Computed values

MnS$_6$F$_2$ (C2/m) | r2SCAN+rVV10 | average electron effective mass 1.00 mₑ